DFT results

| Compound | Functional | Eckart transmission coefficient for the highest-energy transition state at 100 °C | Eckart transmission coefficient for the highest-energy transition state at 200 °C | Eckart transmission coefficient for the highest-energy transition state at 300 °C | Eckart transmission coefficient for the highest-energy transition state at 400 °C |
|---|---|---|---|---|---|
| Ir(CH$_{2}$CHCH$_{2}$)(CO)$_{2}$ + HI → IrH(CH$_{2}$CHCH$_{2}$)I(CO)$_{2}$ (gas phase, oxidative addition) | ωB97M-V//ωB97X-D3(BJ) | 1 | 1 | 1 | 1 |